Calculated properties

BN [R3m] was studied in optB86b-vdW, where its energy of formation equals -1.35 eV/atom. Measurements on BN (hexagonal (graphite-like), P63/mmc) find a formation enthalpy of -254 kJ/mol.